Calculated properties

1. interstitial H near the interface of Al2O3 on Al0.25Ga0.75N(0001), 1.4 Å into the amorphous Al2O3 from interface 1, the Ga face, (0001), of Al0.25Ga0.75N against Al2O3, bonded to 1 H at charge +1, bonded to 1 Al + 1 Ga at charge -1: DFT (r2SCAN) (remark: one site in one model; a metastable level in HSE06; the defect moves or rebonds away from this site; its depth differs with its charge; the same calculation in HSE06 missed its lab check) (0/-1) charge transition level above the VBM of Al0.25Ga0.75N 2.08 eV
2. •N=Si2 center near the Si3N4 interface with polar Al0.25Ga0.75N surfaces, 3.3 Å into the amorphous Si3N4 from interface 1, the metal face, (0001), of Al0.25Ga0.75N against Si3N4: hybrid DFT (HSE06) (remark: one site in one model; one charge is only metastable; the glass itself may hold the carrier; this method missed its lab check) (+1/0) charge transition level above the VBM of Al0.25Ga0.75N 0.29 eV, trap depth below the Al0.25Ga0.75N conduction band edge, +1/0 transition 3.43 eV, +1/0 CTL referenced to the VBM of amorphous Si3N4 -0.32 eV, trap depth below the conduction band of amorphous Si3N4, +1/0 transition 4.76 eV
3. Ga dangling bond (backed by three N) with Si in place of the Ga near the interface of SiO2 on the polar faces of Al0.25Ga0.75N, site in Al0.25Ga0.75N, distance to interface 1 = 0.6 Å, Al0.25Ga0.75N(0001) metal face next to SiO2: DFT (r2SCAN) (remark: one site in one model; the same calculation in HSE06 missed its lab check) (+1/0) charge transition level above the VBM of Al0.25Ga0.75N 2.38 eV